First-principles data

Within r²SCAN, tetragonal Fe1 Nb14 Pt1 [P4/mmm] is found to have an iron site moment of 2.35 Bohr magnetons.
Within r2SCAN+rVV10, monoclinic Cl5 Li1 Na1 Pu1 [C2/c] is found to have a plutonium site moment of 4.70 Bohr magnetons.
Within r²SCAN, Am6TeO12 [R-3] is found to have an americium site moment of 5.32 Bohr magnetons.
Within r2SCAN+rVV10, rhombohedral Ce1 K4 Pu3 S8 [R-3m] is found to have a cerium site moment of 0.99 Bohr magnetons and a plutonium site moment of 4.75 Bohr magnetons.
tetragonal Ge2 Sc1 Zr2 [P4/mbm] was studied in r²SCAN, where its scandium site moment equals 0.19 Bohr magnetons and its zirconium site moment equals 0.15 Bohr magnetons.
CoNiPd2 [P-1] was studied in r²SCAN, where its cobalt site moment equals 2.22 Bohr magnetons and its nickel site moment equals 0.92 Bohr magnetons.
Within r²SCAN, FeCo3 [I4/mmm] is found to have an iron site moment of 2.90 Bohr magnetons.
Within r2SCAN+U, rhombohedral B4 Ba1 Cr3 O12 [R32] is found to have a chromium site moment of 2.22 Bohr magnetons.
trigonal Gd1 O8 Se2 Tl1 [P-3m1] was studied in r²SCAN, where its gadolinium site moment equals 6.85 Bohr magnetons.
Within r²SCAN, tetragonal Al3 Au1 Co2 [P4/mmm] is found to have a cobalt site moment of 0.93 Bohr magnetons.
monoclinic F6 K2 V1 [C2/m] was studied in r2SCAN+U, where its vanadium site moment equals 0.78 Bohr magnetons.
cubic Np1 O8 Ra6 [Fm-3m] was studied in r²SCAN, where its neptunium site moment equals 2.06 Bohr magnetons.
orthorhombic Ba1 Ni1 Se3 U1 [Cmcm] was studied in r2SCAN+rVV10, where its nickel site moment equals -0.39 Bohr magnetons and its uranium site moment equals 2.17 Bohr magnetons.
Within r2SCAN+U, monoclinic Cl6 Cr1 Na2 [P2₁/c] is found to have a chromium site moment of 2.16 Bohr magnetons.
Within r2SCAN+U, trigonal As2 O8 Tl1 U1 [P-3m1] is found to have a uranium site moment of 0.89 Bohr magnetons.
Within r2SCAN+rVV10, hexagonal Ni1 Sb1 Sr1 [P6₃/mmc] is found to have a nickel site moment of 0.23 Bohr magnetons.
Cs3LiPa3Se8 [R-3m] was studied in r2SCAN+rVV10, where its protactinium site moment equals 0.95 Bohr magnetons.
tetragonal Cr1 Cu1 Ga2 Pd4 [P4/mmm] was studied in r²SCAN, where its chromium site moment equals 3.61 Bohr magnetons, its palladium site moment equals 0.12 Bohr magnetons and its copper site moment equals 0.07 Bohr magnetons.
orthorhombic Al1 Cu1 Hf1 [Imma] was studied in r²SCAN, where its hafnium site moment equals 0.49 Bohr magnetons and its copper site moment equals 0.06 Bohr magnetons.
monoclinic Co2 Ga5 Sc4 [P2/m] was studied in r²SCAN, where its cobalt site moment equals 1.21 Bohr magnetons.
tetragonal Ga2 Ge1 Sr5 [I4/mcm] was studied in r²SCAN, where its gallium site moment equals 0.04 Bohr magnetons.
orthorhombic Mn1 Pd7 [Cmmm] was studied in r²SCAN, where its manganese site moment equals 4.20 Bohr magnetons.
trigonal Cl6 Li1 Mn1 Pb1 [P-31c] was studied in r2SCAN+U, where its lead site moment equals -0.03 Bohr magnetons, its manganese site moment equals 4.07 Bohr magnetons and its chlorine site moment equals -0.05 Bohr magnetons.
monoclinic Ni1 O6 Pt1 Y2 [P2₁/c] was studied in r2SCAN+U, where its nickel site moment equals 1.66 Bohr magnetons and its platinum site moment equals 0.05 Bohr magnetons.
monoclinic Ag1 O3 Se1 [P2₁/m] was studied in r2SCAN+rVV10, where its silver site moment equals 0.22 Bohr magnetons.
Within r2SCAN+rVV10, monoclinic Li2 Np1 Sc1 Te4 [P2/m] is found to have a scandium site moment of 0.03 Bohr magnetons and a neptunium site moment of 3.80 Bohr magnetons.
Within r2SCAN+U, triclinic Co1 Fe3 Mn2 O24 P6 [P1] is found to have a cobalt site moment of -2.99 Bohr magnetons.
Sr2CaGeN [P4/mmm] was studied in r2SCAN+rVV10, where its germanium site moment equals 0.07 Bohr magnetons.
monoclinic F6 La1 Mo1 [C2/m] was studied in r2SCAN+U, where its molybdenum site moment equals 1.71 Bohr magnetons.
Within r²SCAN, ScMnFeGe2 [I-4m2] is found to have a scandium site moment of -0.06 Bohr magnetons, a manganese site moment of 3.08 Bohr magnetons, an iron site moment of 2.36 Bohr magnetons and a germanium site moment of -0.08 Bohr magnetons.
Within r²SCAN, FePd6Zn2 [P42/mnm] is found to have an iron site moment of 3.48 Bohr magnetons.
orthorhombic Ba1 Mn1 O4 Rb1 [Pnma] was studied in r2SCAN+U, where its manganese site moment equals 1.53 Bohr magnetons.